Computed values

HSE06 run on BN (space group F-43m), Co on B's site, charge -1, spin 3/2, about Td symmetry finished: net unpaired spin on all boron atoms combined = 0.10 electrons, net unpaired spin on all cobalt atoms combined = 2.42 electrons, net unpaired spin on all nitrogen atoms combined = 0.48 electrons